First-principles data

compound; case; functional; remark; result
a-Ga-Zn-O (cation ratio Ga:Zn = 5:1); "Ga atom (bonded to 5 O; 2.56 Å from the defect) at interstitial H (charge +1; as a hydroxyl; nearest metals Ga at 2.5 Å, Ga at 2.5 Å, Zn at 2.5 Å, Zn at 2.5 Å and Ga at 2.6 Å)"; HSE06 on r2SCAN geometries; "such values missed their lab check; a learned potential made the glass; includes a lasting rearrangement of the glass"; ⁷¹Ga QCC (C_Q) -18.5 MHz
non-crystalline InGaZnO₄; "Ga atom (bonded to 5 O; 3.41 Å from the defect) at interstitial H (charge -1; as H on metal; nearest metals Zn at 1.6 Å, Zn at 1.8 Å, In at 2.7 Å, In at 2.7 Å and Zn at 3.2 Å)"; LAK on r2SCAN geometries; "such values missed their lab check; a learned potential made the glass; usually not the lowest form at this charge; includes a lasting rearrangement of the glass; the sign means little, as η is near 1"; ⁷¹Ga QCC (C_Q) 8.3 MHz
amorphous In-Ga-Zn oxide (In:Ga:Zn = 2:2:1); Ga atom (bonded to 5 O at 1.87 to 2.09 Å), defect-free, quenched sample 7; LAK on r2SCAN geometries; "such values missed their lab check; a learned potential made the glass"; ⁷¹Ga QCC (C_Q) -21.5 MHz
In-Ga-Zn oxide (amorphous, 2:1:3 metal atomic ratio); Ga atom (bonded to 5 O at 1.86 to 2.02 Å), sample 1, generated by quenching, no defect introduced; LAK on r2SCAN geometries; "such values missed their lab check; a learned potential made the glass"; ⁷¹Ga QCC (C_Q) 19.0 MHz
In-Ga-Zn oxide (amorphous, 4:2:3 metal atomic ratio); "Ga atom (with a share of the trapped electrons; neighbours O at 1.85, 1.85 and 1.87 Å; nearest metal In at 2.57 Å; 2.69 Å from the defect) at interstitial H (charge -1; as a hydroxyl; nearest metals Zn at 2.4 Å, Zn at 2.6 Å, Ga at 2.7 Å, In at 2.8 Å and In at 2.8 Å)"; LAK on r2SCAN geometries; "such values missed their lab check; a learned potential made the glass; metals trap two of the electrons, and in HSE06 such forms are almost never as stable as charge +1; the sign means little, as η is near 1"; "⁷¹Ga QCC (C_Q) 7.9 MHz; η (EFG) 0.93"
In-Ga-Zn oxide (amorphous, 4:1:1 metal atomic ratio); "Ga atom (bonded to 5 O; 3.69 Å from the defect) at an O vacancy (charge +2; the missing O was bonded to 2 In and 2 Zn; nearest metals In at 2.0 Å, Zn at 2.4 Å, In at 2.7 Å, Zn at 2.8 Å and In at 3.4 Å)"; LAK on r2SCAN geometries; "such values missed their lab check; a learned potential made the glass; includes a lasting rearrangement of the glass"; ⁷¹Ga QCC (C_Q) 19.2 MHz
amorphous In-Ga-Zn oxide (In:Ga:Zn = 1:3:2); "Ga atom (bonded to 4 O; 2.63 Å from the defect) at an O vacancy holding one H (charge -1; as H on metal; the missing O was bonded to 1 In and 3 Ga; nearest metals Ga at 1.8 Å, Ga at 2.2 Å, In at 2.2 Å, Ga at 2.4 Å and Ga at 3.0 Å)"; LAK on r2SCAN geometries; "such values missed their lab check; a learned potential made the glass; metals trap two of the electrons, and in HSE06 such forms are almost never as stable as charge +1; includes a lasting rearrangement of the glass"; ⁷¹Ga QCC (C_Q) 14.4 MHz
amorphous In-Ga oxide (In:Ga = 1:2); Ga atom (bonded to 5 O at 1.82 to 2.29 Å), defect-free, quenched sample 1; LAK on r2SCAN geometries; "such values missed their lab check; a learned potential made the glass"; ⁷¹Ga QCC (C_Q) 14.5 MHz
amorphous In-Ga-Zn oxide (In:Ga:Zn = 3:1:1); "Ga atom (bonded to 4 O; 3.34 Å from the defect) at an O vacancy holding one H (charge -1; as H on metal; the missing O was bonded to 3 In; nearest metals In at 1.8 Å, In at 1.9 Å, In at 2.1 Å, Ga at 3.5 Å and In at 3.7 Å)"; LAK on r2SCAN geometries; "such values missed their lab check; a learned potential made the glass; it may ionize in a larger cell; metals trap two of the electrons, and in HSE06 such forms are almost never as stable as charge +1"; ⁷¹Ga QCC (C_Q) 20.1 MHz
a-In-Ga-O (cation ratio In:Ga = 1:1); "Ga atom (bonded to 4 O; 3.38 Å from the defect) at an O vacancy holding one H (charge +1; as H on metal; the missing O was bonded to 3 In; nearest metals In at 2.0 Å, In at 2.2 Å, In at 2.5 Å, Ga at 3.4 Å and In at 3.4 Å)"; r2SCAN meta-GGA; "such values missed their lab check; a learned potential made the glass"; "⁷¹Ga QCC (C_Q) 21.9 MHz; η (EFG) 0.70"
non-crystalline Ga₂O₃; Ga atom (bonded to 4 O at 1.77 to 1.87 Å), sample 4, generated by quenching, no defect introduced; LAK on r2SCAN geometries; "such values missed their lab check; a learned potential made the glass"; ⁷¹Ga QCC (C_Q) -25.4 MHz
a-Ga-Zn-O (cation ratio Ga:Zn = 2:1); Ga atom (bonded to 4 O at 1.79 to 1.91 Å), sample 1, generated by quenching, no defect introduced; HSE06 on r2SCAN geometries; "such values missed their lab check; a learned potential made the glass"; ⁷¹Ga QCC (C_Q) 24.2 MHz
In-Ga-Zn oxide (amorphous, 3:1:2 metal atomic ratio); "Ga atom (bonded to 4 O; 3.29 Å from the defect) at interstitial H (charge -1; as a hydroxyl; nearest metals Ga at 2.5 Å, In at 2.8 Å, Zn at 2.8 Å, Zn at 3.2 Å and Ga at 3.3 Å)"; r2SCAN meta-GGA; "such values missed their lab check; a learned potential made the glass; it may ionize in a larger cell; metals trap two of the electrons, and in HSE06 such forms are almost never as stable as charge +1"; "⁷¹Ga QCC (C_Q) -17.9 MHz; η (EFG) 0.26"
amorphous In-Ga oxide (In:Ga = 2:1); Ga atom (bonded to 5 O at 1.87 to 2.32 Å), defect-free, quenched sample 2; LAK on r2SCAN geometries; "such values missed their lab check; a learned potential made the glass"; ⁷¹Ga QCC (C_Q) 22.4 MHz
In-Ga-Zn oxide (amorphous, 1:1:4 metal atomic ratio); "Ga atom (bonded to 4 O; 3.89 Å from the defect) at interstitial H (charge -1; as a hydroxyl; nearest metals Zn at 2.2 Å, Zn at 2.3 Å, In at 2.5 Å, Zn at 2.7 Å and Zn at 2.9 Å)"; r2SCAN meta-GGA; "such values missed their lab check; a learned potential made the glass; metals trap two of the electrons, and in HSE06 such forms are almost never as stable as charge +1; includes a lasting rearrangement of the glass"; "⁷¹Ga QCC (C_Q) 14.6 MHz; η (EFG) 0.87"
amorphous In-Ga-Zn oxide (In:Ga:Zn = 2:3:1); "Ga atom (neighbours O at 1.83, 1.86 and 1.89 Å; H at 1.62 Å; nearest metal Ga at 2.81 Å; 1.62 Å from the defect) at an O vacancy holding one H (charge -1; as H on metal; the missing O was bonded to 2 In, 1 Ga and 1 Zn; nearest metals In at 1.5 Å, In at 1.8 Å, In at 2.6 Å, In at 2.8 Å and Ga at 3.4 Å)"; LAK on r2SCAN geometries; "such values missed their lab check; a learned potential made the glass; metals trap two of the electrons, and in HSE06 such forms are almost never as stable as charge +1"; "⁷¹Ga QCC (C_Q) 15.4 MHz; η (EFG) 0.75"
a-In-Ga-O (cation ratio In:Ga = 3:1); Ga atom (bonded to 4 O at 1.82 to 1.86 Å) (the lower in coupling of 2 such), sample 4, generated by quenching, no defect introduced; HSE06 on r2SCAN geometries; "such values missed their lab check; a learned potential made the glass"; ⁷¹Ga QCC (C_Q) 9.4 MHz
a-In-Ga-O (cation ratio In:Ga = 1:5); "Ga atom (bonded to 6 O; 3.36 Å from the defect) at an O vacancy holding two H (charge +2; as one H on metal and a hydroxyl; the missing O was bonded to 1 In and 3 Ga; nearest metals Ga at 1.9 Å, Ga at 2.2 Å, Ga at 2.3 Å, In at 2.5 Å and Ga at 3.6 Å)"; LAK on r2SCAN geometries; "such values missed their lab check; a learned potential made the glass"; ⁷¹Ga QCC (C_Q) 14.7 MHz
In-Ga-Zn oxide (amorphous, 2:1:2 metal atomic ratio); "Ga atom (with a share of the trapped electrons; neighbours O at 1.86, 1.87 and 1.96 Å; nearest metal Zn at 2.47 Å; 4.33 Å from the defect) at an O vacancy holding one H (charge -1; as H on metal; the missing O was bonded to 2 In and 2 Zn; nearest metals Zn at 2.0 Å, In at 2.1 Å, In at 2.3 Å, Zn at 2.4 Å and Ga at 2.7 Å)"; r2SCAN meta-GGA; "such values missed their lab check; a learned potential made the glass; it may ionize in a larger cell; metals trap two of the electrons, and in HSE06 such forms are almost never as stable as charge +1"; "⁷¹Ga QCC (C_Q) -26.6 MHz; η (EFG) 0.73"
In-Ga-Zn oxide (amorphous, 1:4:1 metal atomic ratio); "Ga atom (bonded to 4 O; to 5 O without the defect; 1.72 Å from the defect) at an O vacancy (charge 0; the missing O was bonded to 1 In and 2 Ga; nearest metals Ga at 1.6 Å, Ga at 1.7 Å, In at 2.0 Å, Ga at 3.0 Å and Ga at 3.3 Å)"; HSE06 on r2SCAN geometries; "such values missed their lab check; a learned potential made the glass"; ⁷¹Ga QCC (C_Q) -8.0 MHz
amorphous In-Ga-Zn oxide (In:Ga:Zn = 2:1:1); "Ga atom (bonded to 4 O; 2.82 Å from the defect) at interstitial H (charge -1; as a hydroxyl; nearest metals In at 2.6 Å, In at 2.7 Å, Zn at 2.8 Å, Ga at 2.8 Å and Zn at 3.2 Å)"; LAK on r2SCAN geometries; "such values missed their lab check; a learned potential made the glass; it may ionize in a larger cell; metals trap two of the electrons, and in HSE06 such forms are almost never as stable as charge +1"; ⁷¹Ga QCC (C_Q) -26.1 MHz
In-Ga-Zn oxide (amorphous, 3:2:1 metal atomic ratio); "Ga atom (bonded to 4 O; 3.10 Å from the defect) at an O vacancy holding one H (charge -1; as H on metal; the missing O was bonded to 2 In, 1 Ga and 1 Zn; nearest metals Ga at 2.1 Å, In at 2.1 Å, Zn at 2.4 Å, In at 2.5 Å and In at 3.6 Å)"; r2SCAN meta-GGA; "such values missed their lab check; a learned potential made the glass; metals trap two of the electrons, and in HSE06 such forms are almost never as stable as charge +1; includes a lasting rearrangement of the glass"; "⁷¹Ga QCC (C_Q) -10.4 MHz; η (EFG) 0.77"
In-Ga-Zn oxide (amorphous, 1:1:2 metal atomic ratio); "Ga atom (bonded to 4 O; 2.66 Å from the defect) at interstitial H (charge +1; as a hydroxyl; nearest metals Ga at 2.5 Å, Zn at 2.6 Å, Zn at 2.6 Å, Ga at 2.7 Å and In at 2.7 Å)"; HSE06 on r2SCAN geometries; "such values missed their lab check; a learned potential made the glass"; ⁷¹Ga QCC (C_Q) 8.3 MHz
a-Ga-Zn-O (cation ratio Ga:Zn = 1:2); "Ga atom (bonded to 4 O; 2.62 Å from the defect) at interstitial H (charge -1; as a hydroxyl; nearest metals Zn at 2.3 Å, Zn at 2.4 Å, Ga at 2.6 Å, Ga at 2.6 Å and Ga at 2.9 Å)"; HSE06 on r2SCAN geometries; "such values missed their lab check; a learned potential made the glass; metals trap two of the electrons, and in HSE06 such forms are almost never as stable as charge +1"; ⁷¹Ga QCC (C_Q) -10.5 MHz